Calculated properties

transition-state theory on rev-vdW-DF2//r2SCAN+rVV10 gives the reaction GeH4(g) → GeH3* + H* (dissociative adsorption; GeH3 goes to the Si adatom and H to the Si rest atom) at an adatom and the nearest rest atom (bare Si and bare Si) on clean Si(111) 2×2 surface with Si adatoms (A = 1.54 nm² per surface cell) (remark: r2SCAN+rVV10 missed its lab check on barriers) a log10 r (r in s⁻¹ per free site), from the gas phase at 1 Torr and 400 °C of 0.0, a log10 r (r in s⁻¹ per free site), from the gas phase at 1 Torr and 600 °C of 1.0, a log10 r (r in s⁻¹ per free site), from the gas phase at 1 Torr and 800 °C of 1.6, a log10 r (r in s⁻¹ per free site), from the gas phase at 1 Torr and 1000 °C of 2.1, a log k (base 10, s⁻¹) referenced to the adsorbed state, T = 400 °C of 6.5 and a log k (base 10, s⁻¹) referenced to the adsorbed state, T = 600 °C of 7.7.

transition-state theory on HSE06-D3(BJ)//r2SCAN+rVV10 gives the etch step (*Ge)(*GeH)2GeH + HBr(g) → (*Ge)(*GeH)GeHBr + *GeH2 (HBr breaking the Ge-Ge chain bond) on H-covered Ge(110) with one adatom bound to each topmost Ge (simulation cell of 1.36 nm²) (remark: r2SCAN+rVV10 missed its lab check on barriers) a log₁₀ of the barrier-crossing rate (s⁻¹ per free site) from the gas phase at 25 °C and 1 Torr of -23.3, a log₁₀ of the barrier-crossing rate (s⁻¹ per free site) from the gas phase at 250 °C and 1 Torr of -11.9, a log₁₀ of the barrier-crossing rate (s⁻¹ per free site) from the gas phase at 600 °C and 1 Torr of -5.7, a decadic logarithm of the barrier-crossing rate constant in s⁻¹ from the adsorbed state at 25 °C of -17.2 and a decadic logarithm of the barrier-crossing rate constant in s⁻¹ from the adsorbed state at 250 °C of -4.5.

transition-state theory on HSE06-D3(BJ)//r2SCAN+rVV10 gives the reaction GeCl4(g) → GeCl3* + Cl* (dissociative adsorption; GeCl3 goes to the Ge atom and Cl to the Si atom) at the two atoms of one dimer (bare Si and bare Ge) on Si(001)-(2×1):H surface, apart from the reacting sites (A = 2.36 nm² per surface cell) (remark: r2SCAN+rVV10 missed its lab check on barriers) a log10 r (r in s⁻¹ per free site), from the gas phase at 1 Torr and 400 °C of 4.5, a log10 r (r in s⁻¹ per free site), from the gas phase at 1 Torr and 600 °C of 3.9, a log10 r (r in s⁻¹ per free site), from the gas phase at 1 Torr and 800 °C of 3.6, a log10 r (r in s⁻¹ per free site), from the gas phase at 1 Torr and 1000 °C of 3.4, a log k (base 10, s⁻¹) referenced to the adsorbed state, T = 400 °C of 11.4 and a log k (base 10, s⁻¹) referenced to the adsorbed state, T = 600 °C of 11.6.

transition-state theory on HSE06-D3(BJ)//r2SCAN+rVV10 predicts that the etch step (*O)2Si(OH)2 + HCl(g) → (*O)SiCl(OH)2 + *OH (HCl breaking the Si-O back bond) on amorphous SiO<sub>2</sub> with an OH coverage of 4.1 nm⁻² (one Si at the site coordinated before the step to O at 1.60, 1.63, 1.64 and 1.64 Å, 1.45 nm² simulation cell) (remark: r2SCAN+rVV10 missed its lab check on barriers; one patch of a glass that a learned potential made; one site of one small amorphous model; the surface is metastable, as it has a lower form) has a log10 r (r in s⁻¹ per free site) from the gas phase at 1 Torr, 25 °C of -18.2, a log10 r (r in s⁻¹ per free site) from the gas phase at 1 Torr, 250 °C of -9.4, a log10 r (r in s⁻¹ per free site) from the gas phase at 1 Torr, 600 °C of -4.6, a common logarithm of the elementary-step rate constant in s⁻¹ at 25 °C, referenced to the adsorbed state of -14.1, a common logarithm of the elementary-step rate constant in s⁻¹ at 250 °C, referenced to the adsorbed state of -3.1 and a common logarithm of the elementary-step rate constant in s⁻¹ at 600 °C, referenced to the adsorbed state of 2.7.

transition-state theory on HSE06-D3(BJ)//r2SCAN+rVV10 gives the reaction OH* + N2H4 → NHNH2* + H2O (surface group's replacement) on amorphous InGaZnO<sub>4</sub> with a surface OH density of 6.9 nm⁻² (in-plane supercell area of 1.16 nm²) (remark: not checked against measurements; a higher saddle may lie on the way; one patch of a glass that a learned potential made; the barrier may be largely the molecule's release from another site; the products lie above the transition state) a log10 of the barrier-crossing rate in s⁻¹ per vacant site from the gas phase at 300 °C and 1 Torr of 1.8, a log10 of the barrier-crossing rate in s⁻¹ per vacant site from the gas phase at 400 °C and 1 Torr of 1.6, a decadic logarithm of the unimolecular rate constant (s⁻¹) for reaction of the adsorbed complex at 100 °C of -0.9, a decadic logarithm of the unimolecular rate constant (s⁻¹) for reaction of the adsorbed complex at 200 °C of 2.0, a decadic logarithm of the unimolecular rate constant (s⁻¹) for reaction of the adsorbed complex at 300 °C of 3.9 and a decadic logarithm of the unimolecular rate constant (s⁻¹) for reaction of the adsorbed complex at 400 °C of 5.2.

transition-state theory on rev-vdW-DF2//r2SCAN+rVV10 predicts that the etch step CH3Cl(g) → CH3 (on 1 Ni) + Cl (on 1 Ni) (CH3Cl breaking its C-Cl bond) on bare (100) facet of NiO (surface area of 1.38 nm² per cell) (remark: not checked against measurements; a structure isn't fully relaxed; its electronic state is in doubt; no Hubbard U) has a log10 r (r in s⁻¹ per free site) from the gas phase at 1 Torr, 25 °C of -11.4, a log10 r (r in s⁻¹ per free site) from the gas phase at 1 Torr, 250 °C of -4.9, a log10 r (r in s⁻¹ per free site) from the gas phase at 1 Torr, 600 °C of -1.0, a common logarithm of the elementary-step rate constant in s⁻¹ at 25 °C, referenced to the adsorbed state of -8.6, a common logarithm of the elementary-step rate constant in s⁻¹ at 250 °C, referenced to the adsorbed state of 1.1 and a common logarithm of the elementary-step rate constant in s⁻¹ at 600 °C, referenced to the adsorbed state of 6.4.

transition-state theory on r2SCAN+rVV10 gives the reaction C-H* + MoO2Cl2 → C-MoO2Cl* + HCl (ligand exchange on a hydrogen-ended surface) on diamond(111), with one H on each top C atom (A = 0.88 nm² per surface cell) (remark: not checked against measurements) a log10 r (r in s⁻¹ per free site), from the gas phase at 1 Torr and 100 °C of -40.8, a log10 r (r in s⁻¹ per free site), from the gas phase at 1 Torr and 200 °C of -31.8, a log10 r (r in s⁻¹ per free site), from the gas phase at 1 Torr and 300 °C of -25.9, a log10 r (r in s⁻¹ per free site), from the gas phase at 1 Torr and 400 °C of -21.7, a log k (base 10, s⁻¹) referenced to the adsorbed state, T = 100 °C of -34.2 and a log k (base 10, s⁻¹) referenced to the adsorbed state, T = 200 °C of -24.2.

transition-state theory on r2SCAN+rVV10 predicts that the reaction SiHCl3(g) → SiCl3* + H* (dissociative adsorption; SiCl3 goes to the C atom and H to the Si atom) at an atom of a step's edge and a top atom bonded to it (bare Si and bare C) on H-precovered 4H-SiC(000-1) surface with bilayer steps, bare only where the reaction needs open sites (A = 2.62 nm² per surface cell) (remark: this method missed its lab check on barriers) has a log10 r (r in s⁻¹ per free site), from the gas phase at 1 Torr and 1100 °C of 2.1, a log10 r (r in s⁻¹ per free site), from the gas phase at 1 Torr and 1350 °C of 2.1, a log10 r (r in s⁻¹ per free site), from the gas phase at 1 Torr and 1600 °C of 2.1, a log k (base 10, s⁻¹) referenced to the adsorbed state, T = 1100 °C of 11.3, a log k (base 10, s⁻¹) referenced to the adsorbed state, T = 1350 °C of 11.4 and a log k (base 10, s⁻¹) referenced to the adsorbed state, T = 1600 °C of 11.5.

transition-state theory on HSE06-D3(BJ)//r2SCAN+rVV10 predicts that the ligand transfer F* + SiHCl(CH3)2 → Cl* + SiHF(CH3)2, which hands Cl to a top Al atom (originally bonded to 5 F) on α-AlF<sub>3</sub>(01-12), five-coordinated site (surface area of 1.92 nm² per cell) (remark: r2SCAN+rVV10 missed its lab check on barriers; the products lie above the transition state) has a log10 r (r in s⁻¹ per free site) from the gas phase at 1 Torr, 150 °C of 3.9, a log10 r (r in s⁻¹ per free site) from the gas phase at 1 Torr, 250 °C of 3.2, a log10 r (r in s⁻¹ per free site) from the gas phase at 1 Torr, 350 °C of 2.7, a common logarithm of the elementary-step rate constant in s⁻¹ at 150 °C, referenced to the adsorbed state of 4.6, a common logarithm of the elementary-step rate constant in s⁻¹ at 250 °C, referenced to the adsorbed state of 6.1 and a common logarithm of the elementary-step rate constant in s⁻¹ at 350 °C, referenced to the adsorbed state of 7.0.